DFT results

According to r2SCAN+rVV10, rhombohedral FrYbSe₂ (No. 166) has a net magnetic moment of 0.0 μB per atom.

According to r2SCAN+rVV10, monoclinic Ba₂ScUS₆ (No. 14) has a net magnetic moment of 0.0 μB per atom.

At the DFT-r2SCAN level, cubic CaY₁₂Co₆ (No. 204) shows a net magnetic moment of 0.1 μB per atom.

According to r2SCAN+U+rVV10, trigonal Rb₃Ag₂NiCl₈ (No. 164) has a net magnetic moment of 0.1 μB per atom.